DFT results

We ran DFT-HSE06 on VMn<sub>3</sub>I<sub>8</sub> [R-3m, no. 166] and found that its calculated band gap is 3.14 eV.
We ran DFT-r2SCAN on Ru<sub>2</sub>TaHf [P4/mmm, no. 123] and found that its calculated band gap is 0.00 eV.
We ran DFT-HSE06 on HfHg<sub>3</sub>Se<sub>2</sub>Cl<sub>6</sub> [P2<sub>1</sub>/c, no. 14] and found that its calculated band gap is 3.98 eV.
When AgLaSe<sub>2</sub> [Pm, no. 6] is calculated with DFT-HSE06, the calculated band gap is 0.59 eV.
When AlZn<sub>2</sub>Cu<sub>7</sub>La<sub>2</sub> [P2/m, no. 10] is calculated with DFT-r2SCAN, the calculated band gap is 0.00 eV.
When ordered GaI<sub>0.8</sub>Br<sub>0.2</sub> [I4, no. 79] is calculated with DFT-HSE06, the calculated band gap is 1.81 eV.
When VNb<sub>2</sub>Ra<sub>3</sub>O<sub>9</sub> [P-3m1, no. 164] is calculated with DFT-HSE06, the calculated band gap is 1.74 eV.
When SmYb<sub>4</sub>O<sub>10</sub>B<sub>3</sub> [Cm, no. 8] is calculated with DFT-r2SCAN (remark: 4f levels left out), the calculated band gap is 0.07 eV.
We ran DFT-HSE06 on C<sub>14</sub>H<sub>8</sub>O<sub>3</sub> [P2<sub>1</sub>2<sub>1</sub>2, no. 18] and found that its calculated band gap is 3.87 eV.
We ran DFT-HSE06 on FrLi3Te2 [C2/m] and found that its calculated band gap is 3.15 eV.
We ran DFT-HSE06 on C10H11NO2 [P-1] and found that its calculated band gap is 3.46 eV.
We ran DFT-HSE06 on Ti3Fe8Sn [R3m] and found that its calculated band gap is 0.00 eV.